Task: estimate the r2SCAN molecular dynamics result for the recoil ejection of Cl from the surface of Ge(100)-(2×1), with one Cl on each dimer atom (kick 25° from the outward normal at a random open azimuth to the Cl atom, which has 1 Cl-Ge bond to the surface and is outermost, 1.28 nm² cell at 0 K) (remark: not checked against measurements).
Answer: outward kinetic energy left to the Cl once it has escaped (estimated after a recoil of 4.607 eV) 0.08 eV, outward kinetic energy left to the Cl once it has escaped (estimated after a recoil of 4.902 eV) 0.35 eV and outward kinetic energy left to the Cl once it has escaped (estimated after a recoil of 5.767 eV) 1.09 eV